Formula; Symmetry; Functional; Calculated direct–fundamental bandgap difference (TASK) [eV]
cubic HfOS; P2_13, no. 198; TASK; 0.75